FeCoNi (Pmm2), 1 + 1 superlattice | PBE | average distance from Ni to its 12 nearest neighbors 2.504 angstrom